Simulation summary

At the DFT-LDA level, 1T-PtSe2 in P-3m1 (at 2 GPa) shows a N(E) within ~0.2 eV of EF of 0.252 states/eV per atom and a mean Fermi velocity ⟨vF⟩ of 4.984 10⁵ m/s.
At the DFT (PBEsol) level, TiCo₂Al in P4/mmm (-2.4% uniaxial deformation along [001], cell otherwise fixed) shows a N(E) within ~0.2 eV of EF of 0.622 states/eV per atom, a mean Fermi velocity ⟨vF⟩ of 3.142 10⁵ m/s, a strain energy Es of 8.346 meV/atom and an applied uniaxial stress (σ > 0 for tension) of -8.920 GPa.
At the DFT-LDA level, NiAl₂ in P-3m1 (biaxial ε∥ = +0.5%, (0001) plane) shows a N(E) within ~0.2 eV of EF of 0.422 states/eV per atom.
At the DFT (PBEsol) level, Y₃Ir₂Ga₂Sb₂ in C2/m (+0.5% strain applied along the [001] axis) shows a N(E) within ~0.2 eV of EF of 0.463 states/eV per atom, a strain energy Es of 0.227 meV/atom and an applied uniaxial stress (σ > 0 for tension) of 0.606 GPa.
At the DFT (PBEsol) level, Pb₂NbTiO₆ in P4mm shows a N(E) within ~0.2 eV of EF of 0.257 states/eV per atom.
At the DFT (PBEsol) level, CuAuTe2 in R-3m (on the lattice of CuSbTe2) shows a N(E) within ~0.2 eV of EF of 0.567 states/eV per atom and a mean Fermi velocity ⟨vF⟩ of 7.632 10⁵ m/s.
According to DFT (PBEsol), Ru₂IrNi₂Al₅ in P4mm (biaxial ε∥ = +1.5%, (001) plane) has a N(E) within ~0.2 eV of EF of 0.458 states/eV per atom, a strain energy Es of 6.143 meV/atom and a direction-averaged in-plane stress σip (positive for tension) of 5.262 GPa.
At the DFT (PBE) level, CdMnO₂ in R-3m (+2.4% (0001) biaxial strain, out-of-plane dimension fixed) (remark: doubtful) shows a N(E) within ~0.2 eV of EF of 0.156 states/eV per atom and a near-EF spin polarization of 84.89 %.
According to DFT (PBEsol), WRuSi in F-43m (remark: doubtful) has a N(E) within ~0.2 eV of EF of 0.082 states/eV per atom.
According to DFT-LDA, Au2AgInSn4 in P2/m has a N(E) within ~0.2 eV of EF of 0.445 states/eV per atom.
At the r2SCAN meta-GGA level, TiMoCu in F-43m shows a N(E) within ~0.2 eV of EF of 0.382 states/eV per atom, a mean Fermi velocity ⟨vF⟩ of 2.268 10⁵ m/s, a near-EF spin polarization of -52.81 % and a largest atomic spin magnetic moment of 1.507 Bohr magnetons.
According to GFN1-xTB (tight binding), a two-dimensional (2D) nanosheet of NbMoS₄ (uniaxially strained in-plane by +1.5%, normal to a shortest lattice vector) has a N(E) within ~0.2 eV of EF of 0.843 states/eV per atom, a strain energy Es of 1.543 meV/atom and a σ2D (uniaxial, tensile positive) of 0.967 N/m.
According to DFT (PBE), Ti₃VSi₂Ge₂ in Pmmm (under 4 GPa) has a N(E) within ~0.2 eV of EF of 0.659 states/eV per atom.
At the DFT (PBE) level, ScHgGe in F-43m shows a N(E) within ~0.2 eV of EF of 0.724 states/eV per atom and a mean Fermi velocity ⟨vF⟩ of 4.336 10⁵ m/s.
According to DFT (PBEsol), CoCuAl₆ in P-6m2 (under 2.5 GPa) has a N(E) within ~0.2 eV of EF of 0.377 states/eV per atom.
At the DFT (PBEsol) level, Zr₂Fe in I4/mcm (under +2.25% shear between [001] and [110]) shows a N(E) within ~0.2 eV of EF of 1.005 states/eV per atom, a strain energy Es of 0.734 meV/atom and a shearing stress (τ) of 0.582 GPa.
According to DFT (PBE), GaVGe2 in P63mc has a N(E) within ~0.2 eV of EF of 0.658 states/eV per atom.
According to DFT (PBE), BaAl₂SnO₆ in P4/mmm has a N(E) within ~0.2 eV of EF of 0.238 states/eV per atom.
According to r²SCAN+rVV10, L12 MnPt₃ in Pm-3m has a N(E) within ~0.2 eV of EF of 0.724 states/eV per atom, a mean Fermi velocity ⟨vF⟩ of 4.532 10⁵ m/s, a near-EF spin polarization of 20.42 % and a largest atomic spin magnetic moment of 4.056 Bohr magnetons. In the lab, it shows an ordered moment of 3.6 μB (Cu3Au type, for Mn, 77 K, atomically ordered).
According to DFT (PBEsol), C15 NbCr₂ in Fd-3m has a N(E) within ~0.2 eV of EF of 1.113 states/eV per atom.
At the DFT (PBE) level, Ag₃Cu₂NiSn₂ in R3m (under 4 GPa) shows a N(E) within ~0.2 eV of EF of 0.352 states/eV per atom.
At the r2SCAN meta-GGA level, MoSi2-type Hf₂Cu shows a N(E) within ~0.2 eV of EF of 0.457 states/eV per atom and a mean Fermi velocity ⟨vF⟩ of 4.116 10⁵ m/s.
At the WC level, Te in C2/m (remark: doubtful: it relaxed to a cell whose proportions differ from the given one's by over 8%) shows a N(E) within ~0.2 eV of EF of 0.553 states/eV per atom and a mean Fermi velocity ⟨vF⟩ of 9.323 10⁵ m/s.
According to DFT-LDA, ordered In₀.₂₅Ga₀.₇₅Te in P3m1 (biaxial ε∥ = +1.5%, (0001) plane) (remark: doubtful) has a N(E) within ~0.2 eV of EF of 0.026 states/eV per atom.